Computed values

hexagonal Al₂Ba₃Si₃ (P6̄2m, no. 189) was studied in DFT (r2SCAN), where its principal EFG component V_zz at Al equals 3.59 10²¹ V/m², its aluminum quadrupole asymmetry parameter equals 0.00 and its C_Q(²⁷Al) equals 12.74 MHz.
Within HSE06+D3, Ag2CdSiTe4 (I-4) is found to have a calculated VBM–CBM gap of 1.6 eV.